DFT results

We ran r²SCAN on YSc4N5 [P4/nmm] and found that its computed least direct gap is 0.26 eV. When zinc-blende CoO [F$\bar{4}$3m] is calculated with HSE, the computed least direct gap is 2.51 eV. When monoclinic Mn$_2$O$_3$ [C2/c] is calculated with r2SCAN+U, the computed least direct gap is 0.36 eV. Experimentally, Mn2O3 (ζ, perovskite, P-1) has a band gap of 0.45 eV (direct). We ran r2SCAN+rVV10 on LaNbF7 [P21/c] and found that its computed least direct gap is 2.50 eV.